Computed values

| Crystal | Symmetry | System | Method | Result |
|---|---|---|---|---|
| Sc$_{2}$BiAlO$_{6}$ | R3, no. 146 | - | DFT-PBE | elastic constant C13 105.2 GPa; elastic constant C33 203.6 GPa; elastic constant C44 64.79 GPa; Poisson's ratio (Hill average) 0.321; longitudinal speed of sound in a polycrystal 6.507 km/s; transverse speed of sound in a polycrystal 3.343 km/s |
| Ni$_{3}$Zn$_{3}$GaSb | Amm2, no. 38 | pressure: 12 GPa | DFT-PBEsol | longest distance from Ga to its first shell of neighbours 2.739 Å; change in volume -7.456 % |